DFT results

Within DFT-LDA, Zn-doped polar orthorhombic Hf₀.₅Zr₀.₅O₂ (Pca2₁) with Zn on 3.12% of cation sites and charge-compensating vacancies on 1.56% of O sites (εxx = εyy = +2% referred to the polar phase's (111) plane, this phase's own lowest-energy orientation, one SQS realization, Zr₁₆Hf₁₅ZnO₆₃) (remark: not checked against measurements) is found to have a total energy relative to the ferroelectric orthorhombic (Pca2_1) film of 0.0 meV per formula unit.
Sr-doped polar orthorhombic Hf₀.₅Zr₀.₅O₂ (Pca2₁) with Sr on 3.12% of cation sites and charge-compensating vacancies on 1.56% of O sites (εxx = εyy = +2% referred to the polar phase's (111) plane, this phase's own lowest-energy orientation, one SQS realization, Zr₁₆Hf₁₅SrO₆₃) was studied in r²SCAN+rVV10 (remark: not checked against measurements), where its total energy relative to the ferroelectric orthorhombic (Pca2_1) film equals 0.0 meV per formula unit.